We ran PBEsol on Ca4Mg3 intermetallic in I4/mmm and found that its volume is 32.1 Å³ per atom.
We ran r2SCAN+SOC on Zr at the Sc position in LaScTiIr2 intermetallic in I-4m2 (substituted fraction x = 1/5) (remark: doubtful: the average over energy may be far from the value at the Fermi level itself, and can even change the other way) and found that its density of states within about 0.4 eV of the Fermi level is 0.832 states/eV per atom.
When a (0001)-oriented surface of VPd3 intermetallic in P6_3/mmc (slab thickness = 6.6 Å) is calculated with HSE06 (remark: doubtful: the cells may be in different spin or electronic states, so their differences needn't come from the stated change), the work function is 4.64 eV.
We ran r²SCAN on Pb at the Al position (site 2 of 3) in Ti2CuAl3 intermetallic in P3m1 (16.7% Pb substitution) and found that its density of states within about 0.4 eV of the Fermi level is 0.730 states/eV per atom.
We ran r²SCAN on the Ge2NbSi2W (100) surface in C2/m (slab thickness = 12.2 Å) and found that its calculated band gap is 0.00 eV.
We ran r²SCAN on a neutral vacancy on the Sb sublattice in GST124 (GeSb2Te4) in R-3m (28-atom cell, μi = μi(pure element)) and found that its formation energy is 0.37 eV.
When Al3CoIr2Rh3Ti3 in Imm2 is calculated with PBEsol, the calculated band gap is 0.00 eV.
When a (11-20)-oriented surface of Mg8LaSb6 (magnesium lanthanum antimonide) in R-3 (slab thickness = 8.1 Å) is calculated with r2SCAN+SOC, the work function is 4.07 eV.
We ran PBEsol on a (10-10)-oriented surface of Mg6RhAg2 intermetallic in P-3m1 (slab thickness = 8.0 Å) (remark: doubtful) and found that its density of states within about 0.2 eV of the Fermi level is 0.497 states/eV per atom.
We ran r²SCAN on Co3In intermetallic in Pm-3m and found that its magnetic moment is 1.27 μB per atom.
We ran MEAM (force field) on a (110)-oriented surface of CoV intermetallic in Pm-3m (slab thickness = 10.1 Å) and found that its surface energy is 2.34 J/m².
When a (11-20)-oriented surface of Ni2AgAl3 intermetallic in P3m1 (slab thickness = 6.9 Å) is calculated with GAM (remark: doubtful: it includes the strain energy of another functional's geometry), the surface energy is 1.85 J/m².